With DFT-r2SCAN, we obtain for Y3GeO2 (Immm) a formation energy of -2.21 eV/atom.
With DFT-r2SCAN, we obtain for GaPt6Ni8 (P-1) a formation energy of -0.16 eV/atom.
Calculations on CoMnB2 (Pmc2_1) with DFT-r2SCAN yield a formation energy of -0.31 eV/atom.
Calculations on Bi2NaKRb4 (P-6m2) with r²SCAN+rVV10 yield a formation energy of -0.49 eV/atom.